Calculated properties

The reaction O-H* + O-Zr(NEtMe)3* → (O)2Zr(NEtMe)2* + HNEtMe (later ligand exchange; following O-H* + Zr(NEtMe)4 → O-Zr(NEtMe)3* + HNEtMe; the grafted Zr is bonded to one O of the surface) on amorphous SiO<sub>2</sub> with 4.1 OH/nm² (1.45 nm² cell) was studied in transition-state theory on ωB97M-V//r²SCAN+rVV10 (remark: r2SCAN+rVV10 missed its lab check on barriers; may be largely strain; one patch of a glass that a learned potential made), where its lg(k/s⁻¹) at 100 °C equals 10.3, its lg(k/s⁻¹) at 200 °C equals 10.9, its lg(k/s⁻¹) at 300 °C equals 11.3 and its lg(k/s⁻¹) at 400 °C equals 11.5.